{"formula": "WMnB8", "sg": "P2/m", "case": "on the lattice of CrMnB8", "xc": "PBE", "mean distance to the nearest neighbour [Å]": 1.775, "mean distance from the W site to its 12 nearest neighbours [Å]": 2.209}
{"formula": "Sn5S4Se", "sg": "I4/mmm", "case": "on the lattice of Pb5S4Se", "xc": "LDA", "mean distance to the nearest neighbour [Å]": 2.872, "mean distance from the Sn site to its 6 nearest neighbours [Å]": 2.946}